According to DFT (r2SCAN), Sr2Ni3AgAs4 in No. 115 has a resistivity times mean free path along worst axis of 34.9 ×10⁻¹⁶ Ω m².